Computed values

| Crystal | Symmetry | Theory | Remark | Bulk modulus [GPa] |
|---|---|---|---|---|
| V3Ag2 | #139 | MACE-MPA-0 (machine-learned potential) | doubtful: it relaxed to a cell whose proportions differ from the given one's by over 8% | 109 |
| MgTa2S4 | Pnnm | SOGGA | - | 99 |
| In2AlGa3P6 | Cm | PET-OMAD-S (machine-learned potential) | - | 67 |
| Pb2CdS2Se | #139 | PET-OMat-S (machine-learned potential) | - | 54 |
| ZrRu2Ge2 | #139 | HISS | - | 201 |
| Ni3Cu2Al | #164 | PET-OMat-S (machine-learned potential) | - | 168 |
| RbCrSe2 | #166 | PBEsol | - | 49 |
| Hg5S2Se2Te | #119 | PBEsol | - | 53 |
| NaF3 | #166 | vdW-DF2 | - | 29 |
| La2Y2Sb3Bi | #139 | MACE-MPA-0 (machine-learned potential) | - | 52 |
| NaLiMn2Cl6 | #146 | SevenNet-0 (machine-learned potential) | - | 21 |
| CaMg4Pd2 | #136 | PBEsol | - | 56 |
| Cs2Zn2STe2 | #12 | PBEsol | - | 21 |
| Mg4HgSeTe4 | #44 | MACE-MPA-0+D3(BJ) (machine-learned potential) | - | 41 |
| CsKLiAlH6 | F-43m | AM05 | - | 27 |
| HgZn2Se3 | #9 | Stillinger-Weber (force field) | - | 61 |
| Zr3RuLi2 | P4/mmm | PBEsol | - | 83 |
| La8Zn | #139 | PBEsol | - | 30 |
| Ag4Ga4Se7S | #1 | SevenNet-0 (machine-learned potential) | - | 47 |
| Zr3In2Ga | P4/mmm | r²SCAN | - | 104 |
| Pt3RhNi2Al6 | I4mm | r²SCAN | - | 181 |
| Hf3TaS2Se6 | #10 | rVV10 | - | 38 |
| Mo3N2 | #166 | PBEsol | - | 347 |
| PdAl4Si | I41/amd | PET-MAD-S 1.6 (machine-learned potential) | - | 96 |
| Li2MgCdAs2 | #115 | r²SCAN | - | 52 |
| BaAu4Bi | F-43m | PBEsol | - | 96 |
| TiVN2 | #123 | vdW-DF-cx | - | 308 |
| AgZnPS2O2 | C2 | SevenNet-l3i5 (machine-learned potential) | - | 32 |
| Fe2Rh4Pt3 | #12 | MACE-MPA-0 (machine-learned potential) | not the ground state | 240 |
| Mo2IrCo | #123 | PET-OMat-S (machine-learned potential) | - | 274 |
| CsCaAt3 | Cmcm | PBEsol | - | 15 |
| ZrFeRhGa | F-43m | PBEsol | - | 199 |